First-principles data

1. ordered Si0.5Sn0.5 (#8), at 3 GPa: DFT (PBEsol) mean atomic volume 25.4 Å^3/atom